First-principles data

* ordered W₀.₅Mo₀.₅O₃ (space group P2₁2₁2₁, No. 19): HSE06 computed band-gap energy 4.18 eV
* TiGaSn (space group P4/mmm): r²SCAN computed band-gap energy 0.00 eV
* ordered Mg₀.₅Zn₀.₅Mn (space group Fm3̄m, No. 225): r²SCAN computed band-gap energy 0.00 eV
* BaWF₈ (space group Pmma, No. 51): r²SCAN computed band-gap energy 3.73 eV
* AgCuHgSiS₄ (space group I4̄, No. 82): HSE06 computed band-gap energy 1.46 eV
* Cd₄BeO₅ (space group Cmc2₁, No. 36): r²SCAN computed band-gap energy 0.00 eV
* Ni₂Cu₃Bi₃ (space group C2/m, No. 12): r²SCAN+rVV10 computed band-gap energy 0.00 eV
* Ru3B (space group P6322): r²SCAN computed band-gap energy 0.00 eV
* CaAuSF (space group Cmme): r²SCAN computed band-gap energy 1.09 eV
* ScNi2Pd4 (space group Cmmm): r²SCAN computed band-gap energy 0.00 eV
* Cs3LiInSn2Bi (space group P212121): HSEsol computed band-gap energy 1.33 eV
* TlBiO₄ (space group P2₁/c, No. 14): r²SCAN computed band-gap energy 0.00 eV
* Ca₂RhSi (space group Cmcm, No. 63): r²SCAN computed band-gap energy 0.00 eV
* NiS₂ (space group Pnnm, No. 58): r²SCAN+rVV10 computed band-gap energy 0.26 eV [expt.: NiS2 (Pa-3): band gap 0.27 eV]
* Ba₂WPN₅ (space group Pnma, No. 62): r²SCAN computed band-gap energy 2.72 eV
* ZnGaON (space group Pmc2₁, No. 26): HSE06 computed band-gap energy 1.79 eV